Calculated properties

* InGaAl2N4 in I-4: SevenNet-l3i5 (machine-learned potential) volume 12 Å³ per atom
* Li4Cu2AgAl (11-20) surface in R-3m, 8.5 Å thick film: DFT-PBEsol surface energy 0.6 J/m²
* matlockite-type SrFCl (100) surface, 6.2 Å thick film: vdW-DF2 electron affinity 1.9 eV
* Th3B2C3 in P2/m, O_B, sublattice concentration 1/8: DFT-r2SCAN substitution energy -1.7 eV